Simulation summary

Formula; Symmetry; System; Method; Computed Eg [eV]
PtCaSi(001) slab; P213, cubic; 9.5 Å film; hybrid DFT (HSE06); 0.0
Zn5MgO6(100) slab; C2/m, monoclinic; 19.1 Å film; DFT-LDA; 1.1
MgScZr2; Pmm2; -; HISS; 0.0
Sn3Pd2RhY3; P-62m, hexagonal; -; DFT (PBEsol); 0.0
CuLuBaS3; Cmcm, orthorhombic; -; hybrid DFT (HSE06); 2.0
MgCaSrP2; Cmc21, orthorhombic; -; DFT (PBEsol); 1.0
Ta2Co3Au2; R-3m; (0001) surface, 6.6 Å film; HISS; 0.0
cubic double perovskite InKCs2Cl6(110) slab; -; 15.4 Å film; hybrid DFT (HSE06); 4.9
Sc2S2Se(100) slab; Immm, orthorhombic; 11.1 Å film; rev-vdW-DF2; 1.2
PtTiGe2; Pmc21, orthorhombic; -; rev-vdW-DF2; 0.0
PdCs2Se2; Pbam, orthorhombic; -; HISS; 2.4
Rb4Al3InBi4H4; P3m1; -; LAK; 0.7